When the Fe-Pd-Au compound Fe5Pd6Au (No. 71) is calculated with r²SCAN, the states at the Fermi level per eV per atom of its element (Fe 3d) is 0.73, the states at the Fermi level per eV per atom of its element (Pd 4d) is 0.21 and the states at the Fermi level per eV per atom of its element (Au 5d) is 0.14.
We ran r²SCAN on TbPtAl (Pnma) and found that its elastic constant (C11) is 169 GPa, its elastic constant (C12) is 89.3 GPa, its elastic constant (C13) is 97.5 GPa, its elastic constant (C22) is 188 GPa, its elastic constant (C23) is 96.7 GPa and its elastic constant (C33) is 173 GPa.
When Ti3Pd7 (C2/m) is calculated with r²SCAN, the states at the Fermi level per eV per atom of its element (Ti 3d) is 1.19 and the states at the Fermi level per eV per atom of its element (Pd 4d) is 0.18.
We ran r²SCAN on calcium europium gold nitride (CaEuAuN) (No. 63) and found that its nearest neighbours (Ca–N) is 2.44 Å, its nearest neighbours (Eu–N) is 2.45 Å and its nearest neighbours (Au–Au) is 2.96 Å.